Computed values

crystal, method, remark, result
amorphous (Al2O3)0.471(MgO)0.529, r²SCAN+rVV10, a learned potential made the glass, mass density (ρ) 3.019 g/cm^3; Young's modulus of elasticity 132 GPa; average cation coordination 4.57; mean bond distance 1.886 Å; energy of formation ΔE_f -3.13 eV atom⁻¹
amorphous (Ta2O5)0.267(La2O3)0.26(HfO2)0.473, r²SCAN+rVV10, a learned potential made the glass, mass density (ρ) 7.734 g/cm^3; Young's modulus of elasticity 99.0 GPa; average cation coordination 6.50; mean bond distance 2.215 Å; energy of formation ΔE_f -3.52 eV atom⁻¹
amorphous (In2O3)0.55(WO3)0.248(MgO)0.202, r²SCAN+rVV10, a learned potential made the glass, mass density (ρ) 6.693 g/cm^3; Young's modulus of elasticity 96.8 GPa; average cation coordination 5.56; mean bond distance 2.100 Å; energy of formation ΔE_f -2.02 eV atom⁻¹
amorphous (SiO2)0.58(MgO)0.42, r²SCAN+rVV10, a learned potential made the glass, mass density (ρ) 2.690 g/cm^3; Young's modulus of elasticity 92.5 GPa; average cation coordination 4.34; mean bond distance 1.812 Å; energy of formation ΔE_f -2.98 eV atom⁻¹
amorphous Ge18Si16As13Te43.5Se9.5 (at.%), a learned potential, -, mass density (ρ) 4.604 g/cm^3; total atom concentration 30.71 atoms/nm³; mean coordination number ⟨r⟩ 2.839
amorphous Si0.74Al0.26O1.503N0.245, r²SCAN+rVV10, a learned potential made the glass, mass density (ρ) 2.444 g/cm^3; Young's modulus of elasticity 94.2 GPa; average cation coordination 4.06; mean bond distance 1.685 Å; energy of formation ΔE_f -2.69 eV atom⁻¹
amorphous (Ta2O5)0.577(ZrO2)0.293(Al2O3)0.049(SiO2)0.081, r²SCAN+rVV10, a learned potential made the glass, mass density (ρ) 6.772 g/cm^3; Young's modulus of elasticity 101 GPa; average cation coordination 5.61; mean bond distance 1.973 Å; energy of formation ΔE_f -3.12 eV atom⁻¹
amorphous Si0.8Ca0.2O0.826N0.649, r²SCAN+rVV10, a learned potential made the glass, mass density (ρ) 2.804 g/cm^3; Young's modulus of elasticity 129 GPa; average cation coordination 4.42; mean bond distance 1.898 Å; energy of formation ΔE_f -2.17 eV atom⁻¹
amorphous Hf0.62Sr0.38O1.178N0.295, r²SCAN+rVV10, a learned potential made the glass, mass density (ρ) 7.477 g/cm^3; Young's modulus of elasticity 102 GPa; average cation coordination 5.89; mean bond distance 2.293 Å; energy of formation ΔE_f -3.14 eV atom⁻¹
amorphous Sb12Se57S31 (at.%), r²SCAN+rVV10, a learned potential made the glass, mass density (ρ) 3.967 g/cm^3; Young's modulus of elasticity 14.0 GPa; mean bond distance 2.381 Å; energy of formation ΔE_f 0.0384 eV atom⁻¹
amorphous (ZnO)0.674(ZrO2)0.29(Ga2O3)0.036, r²SCAN+rVV10, a learned potential made the glass, mass density (ρ) 5.549 g/cm^3; Young's modulus of elasticity 109 GPa; average cation coordination 4.85; mean bond distance 2.033 Å; energy of formation ΔE_f -2.33 eV atom⁻¹
amorphous (In2O3)0.408(SnO2)0.592, r²SCAN+rVV10, a learned potential made the glass, mass density (ρ) 6.770 g/cm^3; Young's modulus of elasticity 116 GPa; average cation coordination 5.77; mean bond distance 2.120 Å; energy of formation ΔE_f -1.77 eV atom⁻¹